Calculated properties

Task: estimate the rev-vdW-DF2//r2SCAN+rVV10 result for the reaction Si(OH)(OtBu)3 → Si(OtBu)3* + OH* (Si(OH)(OtBu)3 = tris(tert-butoxy)(hydroxy)silane) at a full inhibitor layer of aniline (bound by aniline → C6H6N* + ½ H2; 2.6 per nm²), less one molecule per cell, on bare Mo(110) (1.54 nm² cell) (remark: not checked against measurements; from a constrained structure, not a true saddle).
Answer: ETS relative to the separated reactants 0.51 eV, Ea from the adsorbed state 1.74 eV and TS energy on the inhibited surface relative to that on the uninhibited surface, each at its best site 2.09 eV

Q: What does rev-vdW-DF2//r2SCAN+rVV10 give for the reaction [C4H9S]* + LaCp3 → C5H5* + [C4H9S]La(C5H5)2 (LaCp3 = tris(cyclopentadienyl)lanthanum) at a full inhibitor layer of butanethiol (bound by BuSH → C4H9S* + ½ H2; 5.6 per nm²) on bare TiN(100) (1.78 nm² cell) (remark: not checked against measurements; an inhibitor lifts off the surface, over an unknown barrier; from a constrained structure, not a true saddle; the reference layer relaxed to a lower form)?
A: The ETS relative to the separated reactants is 4.32 eV and the Ea from the adsorbed state is 4.94 eV.

Q: What does optB88-vdW//r2SCAN+rVV10 give for the reaction Hf(NMe2)4 → Hf(NMe2)3* + NMe2* (Hf(NMe2)4 = tetrakis(dimethylamido)hafnium) at a full inhibitor layer of butylphosphonic acid (bound by BuPO3H2 → PC4H10O3* + ½ H2; 4.8 per nm²), less one molecule per cell, on Pt(111) (clean surface) (1.67 nm² periodic slab model) (remark: not checked against measurements; a surface atom is drawn up, over an unknown barrier; from a constrained structure, not a true saddle; the reference layer relaxed to a lower form)?
A: The ETS relative to the separated reactants is 2.55 eV, the Ea from the adsorbed state is 4.07 eV and the TS energy on the inhibited surface relative to that on the uninhibited surface, each at its best site is 5.21 eV.

Task: estimate the optB88-vdW//r2SCAN+rVV10 result for the reaction O-[C4H12NSi]* + Hf(NEtMe)4 → O-Hf(NEtMe)3* + [C4H12NSi]NEtMe (Hf(NEtMe)4 = tetrakis(ethylmethylamido)hafnium) at a full inhibitor layer of bis(dimethylamino)dimethylsilane (bound by SiMe2(NMe2)2 + H* → SiC4H12N* + C2H7N; 1.7 per nm²) on a-HfO2 with a surface OH coverage of 6.7 per nm² (1.19 nm² periodic slab model) (remark: not checked against measurements; a higher saddle may lie on the way; from a constrained structure, not a true saddle; one patch of a glass that a learned potential made; other bonds change too; the true top may be higher).
Answer: ETS relative to the separated reactants 0.61 eV

Q: What does optB88-vdW//r2SCAN+rVV10 give for the reaction [C6H6N]* + Ta(NtBu)(NMe2)3 → NMe2* + [C6H6N]Ta(NtBu)(NMe2)2 (Ta(NtBu)(NMe2)3 = (tert-butylimido)tris(dimethylamido)tantalum) at a full inhibitor layer of aniline (bound by aniline → C6H6N* + ½ H2; 5.4 per nm²) on Cu(111) (clean surface) (1.48 nm² periodic slab model) (remark: not checked against measurements; a surface atom is drawn up, over an unknown barrier; an inhibitor lifts off the surface, over an unknown barrier; from a constrained structure, not a true saddle; the products lie above the transition state)?
A: The ETS relative to the separated reactants is 0.58 eV.

Task: estimate the r2SCAN+rVV10 result for the reaction [C4H9S]* + Ru(tmm)(CO)3 → [C4H9S]Ru(tmm)(CO)2* + CO (Ru(tmm)(CO)3 = tricarbonyl(trimethylenemethane)ruthenium) at a full inhibitor layer of butanethiol (bound by BuSH + OH* → C4H9S* + H2O; 4.1 per nm²), less one molecule per cell, on amorphous MoO3 slab with a surface OH density of 4.1 per nm², modeling the native oxide on molybdenum (1.46 nm² periodic slab model) (remark: not checked against measurements; from a constrained structure, not a true saddle; one patch of a glass that a learned potential made).
Answer: ETS relative to the separated reactants 1.20 eV and Ea from the adsorbed state 1.98 eV

Q: What does rev-vdW-DF2//r2SCAN+rVV10 give for the reaction Ru(tmm)(CO)3 → Ru(tmm)(CO)2* + CO (Ru(tmm)(CO)3 = tricarbonyl(trimethylenemethane)ruthenium) at a full inhibitor layer of (tert-butyl)(dimethylamino)dimethylsilane (bound by SiMe2(tBu)(NMe2) + H* → SiC6H15* + C2H7N; 0.7 per nm²) on methylated a-SiO2 representing SiOCH, with surface densities of 2.8 nm⁻² for Si-CH3 and 1.4 nm⁻² for OH (1.45 nm² periodic slab model) (remark: not checked against measurements; a spectator ligand has slipped on or left its metal; from a constrained structure, not a true saddle; one patch of a glass that a learned potential made; the constraint may raise the top; the slab may have a lower form; the true top may be higher)?
A: The ETS relative to the separated reactants is 1.98 eV, the Ea from the adsorbed state is 2.49 eV and the TS energy on the inhibited surface relative to that on the uninhibited surface, each at its best site is 0.77 eV.

Q: What does r2SCAN+rVV10 give for the reaction MoCl5 → MoCl4* + Cl* at a full inhibitor layer of aniline (bound by aniline → C6H6N* + ½ H2; 4.0 per nm²) on (2×2)-O/Ru(0001) with 1/4 ML of O at hcp sites (1.76 nm² periodic slab model) (remark: not checked against measurements; the top may be a constrained point on the way into the layer)?
A: The ETS relative to the separated reactants is -1.04 eV and the TS energy on the inhibited surface relative to that on the uninhibited surface, each at its best site is 3.17 eV.

Q: What does rev-vdW-DF2//r2SCAN+rVV10 give for the reaction Si(OH)(OtBu)3 → Si(OtBu)3* + OH* (Si(OH)(OtBu)3 = tris(tert-butoxy)(hydroxy)silane) at a full inhibitor layer of (dimethylamino)trimethylsilane (bound by SiMe3(NMe2) → SiC5H14N* + ½ H2; 2.0 per nm²), less one molecule per cell, on W(110) (clean surface) (1.48 nm² periodic slab model) (remark: not checked against measurements)?
A: The ETS relative to the separated reactants is 0.21 eV, the Ea from the adsorbed state is 1.47 eV, the TS energy on the inhibited surface relative to that on the uninhibited surface, each at its best site is 1.72 eV and the reaction energy from the separated reactants to the adsorbed products is -0.83 eV.

Q: What does ωB97M-V//r2SCAN+rVV10 give for the reaction O-H* + ZnEt2 → O-ZnEt* + C2H6 (ZnEt2 = diethylzinc) at a full inhibitor layer of aniline (bound by aniline + OH* → C6H6N* + H2O; 4.5 per nm²), less one molecule per cell, on a-Al2O3 with a surface OH coverage of 7.2 per nm² (1.11 nm² periodic slab model) (remark: not checked against measurements; one patch of a glass that a learned potential made; the slab has a lower form)?
A: The ETS relative to the separated reactants is 0.25 eV, the TS energy on the inhibited surface relative to that on the uninhibited surface, each at its best site is 0.82 eV, the reaction energy from the separated reactants to the adsorbed products is -1.42 eV and the overall reaction energy, separated reactants to separated products is -1.54 eV.

Task: estimate the rev-vdW-DF2//r2SCAN+rVV10 result for the reaction Ge-H* + MoO2Cl2 → Ge-MoO2Cl* + HCl on Si0.5Ge0.5(100), with OH on each dimer's Si and H on its Ge, on alternate sides of the row (1.22 nm² cell) (remark: r2SCAN+rVV10 missed its lab check on barriers; a lower path may exist; one random arrangement of the alloy).
Answer: ETS relative to the separated reactants 0.30 eV

Task: estimate the HSE06-D3(BJ)//r2SCAN+rVV10 result for the reaction Hf(NEtMe)4 → Hf(NEtMe)3* + NEtMe* (Hf(NEtMe)4 = tetrakis(ethylmethylamido)hafnium) on a-InGaZnO4 with a surface OH coverage of 6.9 per nm² (2.33 nm² periodic slab model) (remark: r2SCAN+rVV10 missed its lab check on barriers; a higher saddle may lie on the way; a lower path may exist; one patch of a glass that a learned potential made; the slab has a lower form).
Answer: ETS relative to the separated reactants -1.48 eV

Q: What does rev-vdW-DF2//r2SCAN+rVV10 give for the reaction Ru(tmm)(CO)3 → C7H5O3Ru* + H* (by C-H scission, and then H2O leaves to the gas; Ru(tmm)(CO)3 = tricarbonyl(trimethylenemethane)ruthenium) at a full inhibitor layer of ethanol (bound by EtOH + OH* → C2H5O* + H2O; 5.7 per nm²), less one molecule per cell, on wurtzite CoO(0001) with 5.7 bridging OH per nm² (a model of native cobalt oxide) (1.40 nm² periodic slab model) (remark: not checked against measurements; from a constrained structure, not a true saddle; the inhibitors move aside, over an unknown barrier; this method nearly closes the oxide's gap)?
A: The ETS relative to the separated reactants is 1.80 eV, the Ea from the adsorbed state is 2.09 eV and the TS energy on the inhibited surface relative to that on the uninhibited surface, each at its best site is 1.47 eV.

Q: What does r2SCAN+rVV10 give for the reaction [C6H6N]* + Hf(NMe2)4 → NMe2* + [C6H6N]Hf(NMe2)3* (Hf(NMe2)4 = tetrakis(dimethylamido)hafnium) at a full inhibitor layer of aniline (bound by aniline → C6H6N* + ½ H2; 3.9 per nm²), less one molecule per cell, on distorted bare cubic TaN(100) surface (1.54 nm² periodic slab model) (remark: not checked against measurements; from a constrained structure, not a true saddle; its electronic state is in doubt; the ideal slab's distortion is peculiar to this cell; the true top may be higher)?
A: The ETS relative to the separated reactants is 1.59 eV and the Ea from the adsorbed state is 2.79 eV.